compound  symmetry  functional  remark  mixing energy relative to AgAlO2 and CuAlO2 in the I-42d structure [meV atom⁻¹]
CuAgAl2O4  I-4  DFT-PBEsol  doubtful: the cell and its end members may not have kept one structure  23.09